DFT results

| compound | space group | method | bulk elastic modulus [GPa] |
|---|---|---|---|
| MnNi4Ga | C2/m, #12 | r2SCAN | 183 |